First-principles data

PBEsol predicts that the (11-23) surface of Zr2VAl3 (space group R-3m) has a WF of 4.11 eV.
r2SCAN gives a (100) slab of Sr16Bi7PdSc7HfO48 (space group P-1) (remark: may be polar) a surface energy γ of 1.30 J/m².